{"formula": "La2CuGe6", "sg": "Amm2", "xc": "DFT-r2SCAN", "mean net atomic charge of La from Bader analysis [e]": 1.45, "mean net atomic charge of Cu from Bader analysis [e]": -0.28, "mean net atomic charge of Ge from Bader analysis [e]": -0.44}
{"formula": "Mg2B", "sg": "R-3m, rhombohedral", "xc": "DFT-r2SCAN", "mean atomic volume [A^3/atom]": 15.8}
{"formula": "Pa2AsN2", "sg": "P-3m1, trigonal", "xc": "DFT-r2SCAN", "abs(m_spin) on Pa (SOC) [μB]": 0.23, "net spin moment with SOC [μB per formula unit]": 0.84}
{"formula": "Cr4RhIr", "sg": "F-43m, cubic", "xc": "DFT-r2SCAN", "Cr 3d electron count per atom (filled states)": 5.2, "occupied Cr 3d band center relative to the Fermi level [eV]": -2.58, "Rh 4d electron count per atom (filled states)": 8.2, "occupied Rh 4d band center relative to the Fermi level [eV]": -3.31, "Ir 5d electron count per atom (filled states)": 7.9, "occupied Ir 5d band center relative to the Fermi level [eV]": -3.70}